DFT results

Crystal, Symmetry, Method, Magnetization M [μB per atom]
PbS, "Pnma, #62", r²SCAN+rVV10, 0.00
Ba2BiSbO6, R-3, r²SCAN, 0.00